hafnon (hafnium silicate), F–Ti defect pair (F_O–Ti_Hf), charge +1, Cs symmetry, atom: the defect's F, with 1 Si and 1 Hf as neighbours | r2SCAN | largest wavenumber from the one-atom partial Hessian (rest of the lattice frozen): 628 1/cm | second-highest vibrational wavenumber from the single-atom partial Hessian (all other atoms frozen): 292 1/cm | Einstein wavenumber along the softest principal axis (all other atoms fixed): 220 1/cm
neutral aqueous hydrolysis of Si(OSiH3)F2–OSiH3 (a cluster mimicking SiO2) at the Si–O bond, associative reaction in pure water with 3 more waters included explicitly | ωB97M-V/C-PCM//B3LYP-D4 (remark: this method missed its lab check) | free energy of the Si–O bond-breaking transition state TS4 relative to the isolated reactants at 25 °C: 47.8 kJ/mol | G(product complex) − G(separated reactants) at 25 °C: 32.1 kJ/mol
surface decomposition of NH2* to NH* + H* on the Al termination of RuAl(100) | optB88-vdW//rev-vdW-DF2 (remark: the same calculation in rev-vdW-DF2 missed its lab check) | forward barrier E_a,fwd, referenced to the adsorbed reactant: 1.54 eV
electron-impact ion-pair formation from gas-phase InCl2(NH2) yielding InCl2⁺ and NH2⁻ | r2SCAN-D4//ωB97X-D3(BJ) (remark: not checked against measurements) | thermochemical onset at 0 K: 10.39 eV
gaseous Hf(EtCp), name: (ethylcyclopentadienyl)hafnium | ωB97X-D3(BJ) | minimum center–ligand bond length r(Hf–C): 2.413 Å | longest center-to-ligand Hf–C distance: 2.529 Å
O-site vacancy in amorphous quaternary In–Ga–Zn–O, In:Ga:Zn = 4:1:1, 174-atom cell, configuration 4, Fermi energy at the conduction band edge, ½O2 reference | HSE06 (remark: a learned potential made the glass; not checked against measurements; corrected for the glass's own relaxation) | E_f + E_m (lowest formation energy, long-range migration barrier), q = +2: 2.55 eV
fluorinated β-Ga2O3(010), with 11.6 F per nm², reaction GaI* + F* + HI(g) → GaI2* + HF(g) at a top Ga atom (originally bonded to 3 F and 2 O), 1.37 nm² cell | rev-vdW-DF2//r2SCAN+rVV10 (remark: not checked against measurements; a state may be metastable; the surface is metastable, as it has a lower form) | ΔE of ligand uptake: 0.37 eV
amorphous 4:2:3 indium-gallium-zinc oxide, O atom (bonded to 2 In and 1 Zn; 3.19 Å from the defect) at an O vacancy holding one H (charge -1; as H on metal; the missing O was bonded to 1 In, 1 Ga and 2 Zn; nearest metals Ga at 1.7 Å, Zn at 2.1 Å, In at 2.5 Å, Zn at 2.9 Å and Zn at 3.5 Å) | r2SCAN (remark: such values missed their lab check; a learned potential made the glass; it may ionize in a larger cell; metals trap two of the electrons, and in HSE06 such forms are almost never as stable as charge +1) | ¹⁷O NMR quadrupolar coupling parameter C_Q: 4.42 MHz | EFG asymmetry parameter η: 0.76
an isolated pair of neutral Sc and Ta atoms, lowest electronic state found, head-on collision, by centre-of-mass energy | scalar-relativistic PBE0 (remark: not checked against measurements) | turning-point distance for a collision energy of 300 eV: 0.838 Å | turning-point distance for a collision energy of 1000 eV: 0.613 Å | turning-point distance for a collision energy of 3000 eV: 0.4378 Å
reaction NiCl2* + Si* → NiCl* + SiCl* on Ni/Si-terminated NiSi(111) | RPBE//rev-vdW-DF2 (remark: this method puts whole depositions too far uphill) | ΔE of reaction with adsorbates at infinite separation: -0.55 eV
thermal ALD of Mo on Mo(110) using MoO2I2 and H2, doses: 10 Pa for 2 s then 100 Pa for 10 s, with 5 s purges | a mean-field microkinetic model on rev-vdW-DF2 (worse than guessing on published processes) (remark: this model missed its lab check; saturation is unsure, as dense layers rebuild the surface; no growth of Mo, with solid MoO2 favoured; that may be false, as this functional puts deposition too far uphill) | net growth per cycle (GPC) of Mo at 400 °C: 0.00 atoms/nm²
c-indium oxide, Al replacing In (Al_In), In site with S6 symmetry, neutral charge state | r2SCAN | off-centre shift of aluminum relative to the lattice site: 0.00 Å
tetragonal BaTiO3 (P4mm), Si on O's site, on the 1b site with 2 Ti neighbours at a mean 2.05 Å | HSE06 + a hydrogenic model with r2SCAN's band mass (remark: the perfect host is probably unstable at 0 K; the host's gap is unsure) | (+2/+1) level relative to the valence band maximum: 3.37 eV | (+2/+1) level's depth below the conduction band minimum: 0.00 eV | (+1/0) level relative to the valence band maximum: 3.37 eV | (+1/0) level's depth below the conduction band minimum: 0.00 eV
Si(111) with a monolayer of H (one on each outermost Si atom), etch step (*Si)3Si• + NF3(g) → (*Si)3SiF + NF2(g) (the dangling bond taking F from NF3), 1.15 nm² surface cell | RPBE//r2SCAN+rVV10 (remark: not checked against measurements) | ΔE_ads prior to reaction (< 0 when bound): 0.15 eV | reaction energy ΔE_r (free reactants → free products): -3.00 eV | reaction energy ΔE_r (free reactants to adsorbed products, desorption excluded): -2.93 eV | desorption energy E_des of the volatile product: -0.07 eV
ionizing collision of an electron with a free GeI3 molecule producing GeI2 + I⁺ + 2e | B2GP-PLYP-D3(BJ)//ωB97X-D3(BJ) (remark: not checked against measurements) | thermochemical onset at 0 K: 11.38 eV
Al(CH3)3Cl(ads) on CoAl(110) with Al/Co termination | rev-vdW-DF2 (remark: this method missed its lab check; some starts fell apart, so it may be short-lived) | energy of formation from Al(s), CH4(g), HCl(g) and H2(g): -0.17 eV
amorphous 2:1:1 indium-gallium-zinc oxide, O atom (bonded to 2 In and 1 Zn; 2.81 Å from the defect) at an O vacancy (charge +2; the missing O was bonded to 2 In and 1 Zn; nearest metals In at 2.2 Å, Zn at 2.4 Å, In at 2.4 Å, In at 3.1 Å and Zn at 3.2 Å) | HSE06 on r2SCAN geometries (remark: such values missed their lab check; a learned potential made the glass) | ¹⁷O NMR quadrupolar coupling parameter C_Q: 3.21 MHz
reaction AlH3(N(CH3)3)* → AlH3* + N(CH3)3* on Al/Ni-terminated NiAl(110) precovered with 6.4 Cl per nm², surface cell area 0.94 nm² | optB88-vdW//rev-vdW-DF2 (remark: the same calculation in rev-vdW-DF2 missed its lab check on clean surfaces' barriers; the layer rearranges into a higher form than its reference, and a lower one may exist; the search may have missed a lower arrangement of the layer; only an estimate, as no saddle converged) | forward barrier E_a,fwd, referenced to the adsorbed reactant: 1.63 eV
isolated neutral C–Au diatomic system, lowest state found, E(AB) − E(A) − E(B) | scalar-relativistic r2SCAN (remark: not checked against measurements) | V(r = 0.2 Å): 7471.1 eV | V(r = 0.25 Å): 4609.4 eV | V(r = 0.3 Å): 3019.1 eV | V(r = 0.35 Å): 2037.4 eV | V(r = 0.4 Å): 1416.8 eV | V(r = 0.45 Å): 1015.7 eV
atomic Cl adsorbed on Pt(111), with a quarter layer of O in fcc hollows (2×2), adsorbate loading of 0.94 per nm² | r2SCAN+rVV10 (remark: the program warned about an electronic state) | shortest bond from adsorbate Cl to surface Pt: 2.29 Å
one He atom on free-standing graphene with a ten-atom hole (two fused rings) whose 8 rim atoms each carry one H | HSE06-D3(BJ) on r2SCAN+rVV10 geometries (remark: r2SCAN+rVV10 missed its lab check on the few such cases measured) | physical adsorption energy (negative = energetically favorable): -0.023 eV
β-Si3N4 (P63/m), O on N's site next to interstitial O, charge -1, Cs symmetry | r2SCAN (remark: the structure may be metastable in r2SCAN) | average distance to 2 neighbouring Si atoms from the defect O whose closest Si is further away: 1.644 Å | shortest O–Si bond length at the defect: 1.601 Å | total magnetic moment (spin contribution): 0 μB
indium gallium zinc oxide (ZnInGaO4) (R3m), Y replacing Ga (Y_Ga), ordered model, charge q = 0 | HSE06 | smallest eigenvalue of the on-site force-constant matrix of Y: 19.5 eV/Å² | intermediate principal value of the onsite force-constant tensor Φ_ii of the yttrium atom: 22.4 eV/Å² | on-site force constant of Y along the stiffest direction: 22.4 eV/Å²
H at an interstitial site in amorphous In-Ga-Zn oxide (In:Ga:Zn = 1:4:1 at. ratio), 174-atom model no. 1 | r2SCAN (remark: a learned potential made the glass; not checked against measurements; the RPA puts such levels lower in energy) | E_c − E(+1/-1) between the ground-state sites of the two charge states (q = -1: hydride only): -0.47 eV | energy of the conduction band minimum relative to the (+1/-1) transition level, between each charge state's most favourable site: -0.47 eV